compound, space group, case, functional, remark, minimum anti-site pair energy [eV]
ZrFeGe2, Pbam, -, DFT (r2SCAN), -, 2.11
Al3Co3Ni2, P4/mmm, elements: metals, DFT (r2SCAN), -, -0.09
Ti3AlC2, P63/mmc, -, DFT (r2SCAN), -, 3.17
BaGe2, Pnma, elements: metals, DFT (PBEsol), another defect is cheaper, 2.51